Calculated properties

compound, symmetry, case, theory, "V_cryst (AIMD, 1200 K) [Å^3/atom]"
HfZrN2, "R-3m, rhombohedral", "temperature: 1200, phases: crystal", DFT (r2SCAN), 12.23